| compound | symmetry | functional | log moment slope with log volume | hydrostatic bulk modulus [GPa] |
|---|---|---|---|---|
| CaFe4B4 | P4_2/n | r2SCAN meta-GGA | 2.08 | 155 |